| Crystal | Space group | Functional | Magnetic moment [μB per atom] |
|---|---|---|---|
| monoclinic FePb2SbO6 | C2/m | r²SCAN | 0.00 |
| hexagonal ordered K0.25Li0.75Br | P6_3mc | r²SCAN | 0.00 |
| β-yttrium fluorosulfide | - | r²SCAN | 0.00 |
| tetragonal BaCs2Ge4 | I4/mcm | r2SCAN+rVV10 | 0.00 |
| monoclinic AuTl2PSe4 | P2_1/m | r2SCAN+rVV10 | 0.00 |
| monoclinic La(OH)3·H2O | Cm | r2SCAN+D4 | 0.00 |
| monoclinic titanium monochloride | C2/m | r2SCAN+U+rVV10 | 0.00 |
| CrF2 | I4/mcm | r2SCAN+U | 0.00 |
| hexagonal Ga2Pd3Sr | P6/mmm | r²SCAN | 0.00 |
| A15 Ta3Au | Pm-3n | GGA-PBE | 0.00 |
| cubic ScK2IO6 | Fm-3m | GGA-PBE | 0.00 |
| monoclinic H3OAlF4 | P2_1 | r2SCAN+rVV10 | 0.00 |